First-principles data

Compound; Space group; System; Method; Result
hexagonal Mo3GeB4; #187; -; r²SCAN; "ρ 7.99 g/cm³; energy relative to competing phases 116 meV atom⁻¹; total DOS at the Fermi energy 0.40 per eV per atom"
tetragonal Tl3InTe4; #121; temperature: 300; r²SCAN+rVV10; κph ∥ c (300 K, BTE, r2SCAN) 0.64 W/m-K